DFT results

atomic O adsorbed on amorphous SiO2 with 4.1 Si-CH3 per nm² (coverage 0.69 per nm²) was studied in RPBE-D3//r2SCAN+rVV10 (remark: not checked against measurements; one small patch, and a learned potential made the glass; at best metastable, as a reacted form is lower in r2SCAN+rVV10; a bond of the surface opens), where its adsorption energy (negative if bound) equals -1.70 eV and its E(adsorbate/surface) − E(surface) − ½E(O2) equals 1.19 eV.